With r2SCAN, we obtain for orthorhombic chromium monoboride (111) (outermost layer B, subsurface Cr) a tensile surface stress averaged over directions of 2.9 N/m.
Calculations on Ta3As (20-1) (space group C2/c) (outermost layer Ta, subsurface As) with r2SCAN yield a tensile surface stress averaged over directions of 3.5 N/m.